Calculated properties

According to r2SCAN+rVV10, Cs<sub>2</sub>Ag<sub>2</sub>ThSe<sub>4</sub> [C2/m, no. 12] (calculated at 300 K) has a phonon frequency below which 50% of the heat is carried of 31 1/cm and a phonon frequency below which 90% of the heat is carried of 57 1/cm.

At the r²SCAN level, GdO2 [C2/m] (at 300 K) shows a phonon frequency below which 50% of the heat is carried of 68 1/cm and a phonon frequency below which 90% of the heat is carried of 158 1/cm.

According to r²SCAN, witherite (BaCO<sub>3</sub>) [Pnma, no. 62] (calculated at 300 K) has a phonon frequency below which 50% of the heat is carried of 52 1/cm and a phonon frequency below which 90% of the heat is carried of 117 1/cm.

At the r2SCAN+U level, In2AlVO6 [R3] (at 600 K) shows a phonon frequency below which 50% of the heat is carried of 70 1/cm and a phonon frequency below which 90% of the heat is carried of 156 1/cm.

According to r2SCAN+U, La<sub>5</sub>Mo<sub>2</sub>O<sub>12</sub> [P1, no. 1] (calculated at 300 K) has a phonon frequency below which 50% of the heat is carried of 51 1/cm and a phonon frequency below which 90% of the heat is carried of 125 1/cm.

According to r2SCAN+rVV10, Sr<sub>3</sub>Bi<sub>2</sub>Te<sub>2</sub>S<sub>4</sub> [R-3m, no. 166] (calculated at 300 K) has a phonon frequency below which 50% of the heat is carried of 36 1/cm and a phonon frequency below which 90% of the heat is carried of 110 1/cm.

At the r2SCAN+U level, GdFeO3-type TmVO<sub>3</sub> (calculated at 600 K) shows a phonon frequency below which 50% of the heat is carried of 62 1/cm and a phonon frequency below which 90% of the heat is carried of 308 1/cm.

According to r²SCAN, CaAl<sub>2</sub>As<sub>2</sub> [R-3m, no. 166] (calculated at 300 K) has a phonon frequency below which 50% of the heat is carried of 88 1/cm and a phonon frequency below which 90% of the heat is carried of 143 1/cm.

At the r²SCAN level, gamma-TiCu [P4/nmm, no. 129] (calculated at 600 K) shows a phonon frequency below which 50% of the heat is carried of 93 1/cm and a phonon frequency below which 90% of the heat is carried of 209 1/cm.

According to r²SCAN, Ca2NbO3N [Cmc21] (at 300 K) has a phonon frequency below which 50% of the heat is carried of 68 1/cm and a phonon frequency below which 90% of the heat is carried of 207 1/cm.

According to r²SCAN, Cr [Pm-3n] (at 300 K) has a phonon frequency below which 50% of the heat is carried of 172 1/cm and a phonon frequency below which 90% of the heat is carried of 268 1/cm.

At the r2SCAN+rVV10 level, InGa<sub>3</sub>Sb<sub>4</sub> [P-43m, no. 215] (calculated at 600 K) shows a phonon frequency below which 50% of the heat is carried of 36 1/cm and a phonon frequency below which 90% of the heat is carried of 90 1/cm.

According to r2SCAN+U, Sr2MnUO6 [P21/c] (at 600 K) has a phonon frequency below which 50% of the heat is carried of 55 1/cm and a phonon frequency below which 90% of the heat is carried of 462 1/cm.

At the r²SCAN level, NaSmGeO<sub>4</sub> [Pnma, no. 62] (calculated at 300 K) shows a phonon frequency below which 50% of the heat is carried of 51 1/cm and a phonon frequency below which 90% of the heat is carried of 131 1/cm.

According to r2SCAN+rVV10, CrPSeS<sub>3</sub> [C2/m, no. 12] (calculated at 300 K) has a phonon frequency below which 50% of the heat is carried of 46 1/cm and a phonon frequency below which 90% of the heat is carried of 123 1/cm.

At the r²SCAN level, pyrite-type MgF<sub>2</sub> (calculated at 600 K) shows a phonon frequency below which 50% of the heat is carried of 142 1/cm and a phonon frequency below which 90% of the heat is carried of 371 1/cm.